Within HSE06 on r2SCAN geometries, boron interstitial at the 90° Shockley partial in cubic Ge (germanium) (Fd-3m) (Burgers vector 1/6⟨112⟩, line along ⟨110⟩, glide plane (111), core structure: glide set, with the double-period reconstruction, one defect per 16.1 Å of line) (remark: not checked against measurements; an electronic state is unsure) is found to have a most stable charge state (at the core, Fermi level at mid-gap) of -1 e, a most stable charge state (in the bulk, Fermi level at mid-gap) of 1 e, a transition level above the bulk valence band (0/-1, at the core) of 0.19 eV and a transition level above the bulk valence band (+1/-1, in the bulk) of 0.51 eV.
Within HSE06 on r2SCAN geometries, P_Si at the Si core of the Lomer edge dislocation in cubic SiC (carborundum) (F-43m) (Burgers vector 1/2⟨110⟩, line along ⟨110⟩, glide plane (001), core structure: 5/7 ring, one defect per 12.3 Å of line) (remark: not checked against measurements; the crystal between the cell's cores is strongly sheared) is found to have a most stable charge state (at the core, Fermi level at mid-gap) of 1 e and a most stable charge state (in the bulk, Fermi level at mid-gap) of 1 e.